DFT results

[harmonic transition-state theory on rev-vdW-DF2] the reaction Ru(C6H6)(chd)* + O* → Ru(cyclo[CH2CHCHCHCHCH])(C6H6)* + OH* on Ru(10-11), chd: 1,3-cyclohexadiene (remark: this method missed its lab check on barriers; an adsorbate's ring lies on the surface, and has nearly left its metal): log10 of the backward rate constant in s⁻¹ (300 °C, per site at unit coverages) = -30.8